Simulation summary

Q: What does PBEsol on HSE06 geometries give for a nearest-neighbor F<sub>O</sub>–Ga<sub>Zr</sub> pair in monoclinic zirconia (P2<sub>1</sub>/c, monoclinic) (charge -1, spin 1/2, on the O site with 3 Zr at a mean 2.09 Å, about C1 symmetry, nucleus: Zr with 7 O at 2.03 to 2.30 Å, 3.44 Å from the atom with the most spin) (remark: this charge is never the stable one; the isotropic part lacks core polarization)?
A: The axial ⁹¹Zr hyperfine coupling b (A∥ = a + 2b) is 0.72 MHz.